Computed values

HSE06 predicts that a (101)-oriented film of platinum aluminum germanide PtAl4Ge (thickness ≈ 14 Å, indices referred to the ordered cell, Ga substituted for the outermost Al) has a computed band-gap energy of 0.00 eV.
r²SCAN0 predicts that Nb3S5 (space group P1) (remark: doubtful) has a computed maximum bandgap in the neighbourhood of the Fermi energy of 0.622 eV and a computed HOMO-LUMO energy gap ΔEHL of 0.622 eV.
PBEsol gives the (1 1 0) face of scandium zirconium oxide Sc2Zr2O7 (space group C2/m) (15.8 Å slab) (remark: doubtful: the reference from which the result counts may be unsound) a γ_surf of 0.68 J/m².
PET-OMat-S (machine-learned potential) predicts that the Zr-Ru-Al compound ZrRuAl (space group P-62m) has a Voigt–Reuss–Hill shear modulus of 50.75 GPa, a Young's modulus E in the Hill approximation of 136.6 GPa, an elastic stiffness c11 of 203.9 GPa, an elastic stiffness c12 of 126.8 GPa, an elastic stiffness c13 of 117.2 GPa and an elastic stiffness c33 of 199.6 GPa.
vdW-DF-C09 predicts that Mg2LaY2 (space group Cmcm) (remark: doubtful: it includes the strain energy of another functional's geometry) has a ΔEf of -0.04 eV atom⁻¹.
BEEF-vdW predicts that the zirconium titanium nitride Zr3Ti3N (space group P1) has a ΔEf of -0.47 eV atom⁻¹.
LDA predicts that Bi substituting for As (site 3 of 3) in Ga7P2As5 (space group I-4m2) (1 in 10) (remark: doubtful: it includes the strain energy of another functional's geometry) has an energy of substitution of 1.13 eV.
SevenNet-l3i5 (machine-learned potential) gives the platinum zinc lead antimonide Pt6Zn2PbSb3 (space group Pm) a cell volume per atom of 20.4 Å3/atom.
BEEF-vdW gives a neutral Sr interstitial in SrCu12 (space group C2/m) (26-atom cell) an electronic density of states near the Fermi level (within about 0.4 eV) of 0.333 states/eV per atom.
r²SCAN predicts that a Sc_Zr center in Hf2ZrRhAu2Al3 (space group Amm2) (1 in every 4 substituted) has an electronic density of states near the Fermi level (within about 0.4 eV) of 0.498 states/eV per atom.
PBEsol predicts that a neutral Y vacancy in Y2TiNbGe2 (space group P-4m2) (24-atom cell) has an electronic density of states near the Fermi level (within about 0.4 eV) of 0.857 states/eV per atom.
r²SCAN predicts that a Ge_i⁰ center in AuCu2GeTe4 (space group I-42m) (cell size N_atoms = 32) has a maximum atomic displacement in the host lattice of 0.260 angstrom.